Calculated properties

r2SCAN run on Zr7SnO16 [#2], neutral vacant oxygen site, at the O-rich extreme finished: formation enthalpy = 4.46 eV
r2SCAN run on CsZr18Se4S12 [#35] finished: heat of formation = -1.62 eV atom⁻¹